Ge<sub>2</sub>STe (space group Cc, No. 9), neutral vacancy on the Te sublattice (V<sub>Te</sub>), 32 atoms/cell by DFT-r2SCAN → calculated largest gap near E<sub>F</sub> 0.282 eV, calculated highest occupied to lowest unoccupied eigenvalue gap 0.282 eV